Computed values

- ZrSi₂ (Cmcm), S trapped at a vacancy of Zr, S coordinated by 2 Si + 5 Zr, Si host atoms displaced from ideal positions, incl. vacancy formation energy, references: gaseous S₂ for S, pure Zr for the removed atom: PBEsol on rescaled r2SCAN geometries (remark: not checked against measurements) dissolution energy neglecting zero-point vibrations 3.67 eV, ZPE-corrected solution energy (ZPE from r2SCAN) 3.69 eV
- Nb4N3 (I4/mmm), O trapped at a vacancy of Nb, the lowest of the inequivalent Nb sites, O next to 5 Nb, host N displaced off the lattice sites, including the vacancy's formation, O taken from O2 gas, removed Nb referred to the pure element: PBEsol on rescaled r2SCAN geometries (remark: not checked against measurements) dissolution energy neglecting zero-point vibrations -2.02 eV, ZPE-corrected solution energy (ZPE from r2SCAN) -2.00 eV